compound; case; functional; remark; core-level P 2p binding-energy shift (relative to the perfect crystal) [eV]; initial-state part of the P 2p shift (relative to the perfect crystal) [eV]; final-state (screening) part of the P 2p shift (relative to the perfect crystal) [eV]
InP; P–P complex (P_In–P_In), charge -2, atom: P with 3 In at 2.52 to 2.53 Å, 2.2 Å from the defect; r2SCAN ΔSCF; "such values missed their lab check, which had only other elements; one k-point can split like atoms by about 0.3 eV"; -0.98; -0.95; -0.03